Computed values

| Compound | Space group | Theory | Remark | Result |
|---|---|---|---|---|
| ordered Mg₀.₇₅Zn₀.₂₅O | R-3m | GGA-PBEsol | - | shear modulus (Hill average) 102.2 GPa; Young's modulus (Hill average) 253.9 GPa; elastic constant C11 320.1 GPa; elastic constant C12 91.51 GPa; elastic constant C13 80.24 GPa |
| SbFeO₃ | R3c | PET-OMat-S (machine-learned potential) | not the ground state | shear modulus (Hill average) 21.34 GPa; Young's modulus (Hill average) 56.63 GPa; elastic constant C11 153.9 GPa; elastic constant C12 65.68 GPa; elastic constant C13 1.44 GPa; elastic constant C33 88.65 GPa |